First-principles data

Q: What does r2SCAN shifted to the HSE06 gap give for C4F2O2Tl [P-1]?
A: The refractive index at 589 nm nearly normal to the bc plane is 1.73, the index of refraction at 14° to the b-axis for a wavelength of 589 nm is 1.98 and the 589 nm refractive index for polarization 29° off the c-axis is 2.03.

Task: estimate the r2SCAN+U shifted to the HSE06 gap result for CsMnMo2O8 [C2/m].
Answer: refractive index at 589 nm nearly normal to the bc plane 1.84, 589 nm refractive index for polarization 8° off the c-axis 1.89 and refractive index at 589 nm for light polarized along b 1.90

Task: estimate the r2SCAN shifted to the HSE06 gap result for Na4ZnNp3N8 [R-3m].
Answer: refractive index at 589 nm (E ⊥ c) 3.16 and refractive index along the c axis at 589 nm 2.35

Task: estimate the r2SCAN shifted to the HSE06 gap result for Ac2CuO8Os [P-1].
Answer: n (λ = 589 nm, E nearly ⊥ ab) 2.19, index of refraction at 589 nm along a principal axis tilted 23° from a 2.98 and index of refraction at 30° to the b-axis for a wavelength of 589 nm 3.21